We ran r2SCAN on r2SCAN+rVV10 geometries on one triplet O2 molecule in hydrogenated amorphous silicon carbonitride (a-SiCN:H, 39 at.% H, Si36N22C28H54 cell) (remark: not checked against measurements; the glass is a bond-switching model; the search can miss sites where the gas takes an electron or reacts) and found that its E(host + gas) − E(host) − E(free gas) at the most stable site (median of 5 cells) is -0.08 eV.

We ran rev-vdW-DF2 on r2SCAN+rVV10 geometries on one CO molecule in densified glassy SiO2 (remark: not checked against measurements; the glass is a bond-switching model) and found that its E(host + gas) − E(host) − E(free gas) at the most stable site (median of 5 cells) is 0.00 eV.